First-principles data

We ran HSE06 on r2SCAN+rVV10 geometries on Ca/Nb co-doped tetragonal ZrO2 (P42/nmc) with 3.12% Ca and 6.25% Nb on the cation sites (stress-free, Zr29Nb2CaO64 SQS supercell, one configuration) (remark: not checked against measurements) and found that its offset of the highest occupied level from that of the polar Pca2_1 phase, aligned at the anions is -0.16 eV and its anion-aligned conduction band edge, with the polar Pca21 phase's conduction band edge as zero is 0.19 eV.